With PET-OMat-S (machine-learned potential), we obtain for MgHg4SeTe4 (Imm2) a modulus of rigidity (Hill average) of 13.63 GPa, a Young's modulus (Voigt–Reuss–Hill average) of 36.11 GPa, a Hill-averaged Poisson ratio of 0.325, a longitudinal sound speed in the polycrystalline material of 2.790 km/s, a speed of sound (shear waves, polycrystal) of 1.422 km/s and a Debye temperature from elastic wave velocities of 145.2 K. Calculations on Cu2MgI4 (Cmmm) with PET-OMAD-S+D3(BJ) (machine-learned potential) yield a modulus of rigidity (Hill average) of 21.43 GPa, a Young's modulus (Voigt–Reuss–Hill average) of 55.75 GPa, a Hill-averaged Poisson ratio of 0.301, a longitudinal sound speed in the polycrystalline material of 3.447 km/s, a speed of sound (shear waves, polycrystal) of 1.840 km/s and a Debye temperature from elastic wave velocities of 210.1 K. With PET-OMat-S (machine-learned potential), we obtain for Li3InSc8Ni4 (I4/mmm) a modulus of rigidity (Hill average) of 18.94 GPa, a Young's modulus (Voigt–Reuss–Hill average) of 48.63 GPa, a C11 of 114.0 GPa, a C12 of 43.62 GPa, a C13 of 42.51 GPa and a C33 of 27.89 GPa. With vdW-DF2, we obtain for Ta2MnIn (P4/mmm) (remark: doubtful: differences from other cells or methods may come from unequal k-meshes, smearings or other settings) a modulus of rigidity (Hill average) of 53.86 GPa, a Young's modulus (Voigt–Reuss–Hill average) of 142.1 GPa and a C44 of 34.70 GPa. With PET-OMat-S (machine-learned potential), we obtain for ZrSiC2 (P63mc) a modulus of rigidity (Hill average) of 52.95 GPa, a Young's modulus (Voigt–Reuss–Hill average) of 142.4 GPa, a C11 of 249.1 GPa, a C12 of 97.74 GPa, a C13 of 90.38 GPa and a C33 of 325.9 GPa. With PET-MAD-S 1.6 (machine-learned potential), we obtain for MgHgS2 (P3m1) a modulus of rigidity (Hill average) of 16.18 GPa, a Young's modulus (Voigt–Reuss–Hill average) of 44.25 GPa, a C11 of 78.13 GPa, a C12 of 48.64 GPa, a C13 of 39.43 GPa and a C33 of 90.19 GPa. Calculations on Ta3SnGe5 (C2) with MACE-MPA-0 (machine-learned potential) yield a modulus of rigidity (Hill average) of 100.1 GPa, a Young's modulus (Voigt–Reuss–Hill average) of 254.6 GPa, a Hill-averaged Poisson ratio of 0.271, a longitudinal sound speed in the polycrystalline material of 5.351 km/s, a speed of sound (shear waves, polycrystal) of 2.998 km/s and a Debye temperature from elastic wave velocities of 386.6 K. With PBEsol, we obtain for BaPbGe2O6 (Fm-3m) a modulus of rigidity (Hill average) of 114.0 GPa, a Young's modulus (Voigt–Reuss–Hill average) of 279.1 GPa, a C11 of 272.1 GPa, a C12 of 117.4 GPa, a C44 of 147.7 GPa and a Hill-averaged Poisson ratio of 0.225.